DFT results

crystal & case & method & remark & log10 of the site-normalised net rate (s⁻¹) at 150 °C, parallel reactions not considered & log10 of the site-normalised net rate (s⁻¹) at 250 °C, parallel reactions not considered & log10 of the site-normalised net rate (s⁻¹) at 350 °C, parallel reactions not considered \\
\hline
clean molybdenum (110) surface & reaction [C6H17N2Si]* + Mo(PhEt)2 → [C6H17N2Si]Mo(PhEt)* + PhEt (Mo(PhEt)2 = bis(ethylbenzene)molybdenum) at a full inhibitor layer of bis(dimethylamino)dimethylsilane (bound by SiMe2(NMe2)2 → SiC6H17N2* + ½ H2; 2.0 per nm²), 1.54 nm² supercell, gas pressure 10 Pa & transition-state theory on rev-vdW-DF2//r²SCAN+rVV10 & not checked against measurements; a structure isn't fully relaxed; an unconfirmed saddle; with estimated vibrations & -24.5 & -19.0 & -15.5 \\